{"compound": "C49-TiSi2", "system": "Ge interstitial defect (Ge_{i})", "method": "r2SCAN meta-GGA", "excess volume of the cell with one added Ge atom over the pristine cell [Å³]": 22.0, "Δμ_tot of the cell upon incorporation of a single Ge atom [μB]": 0.00}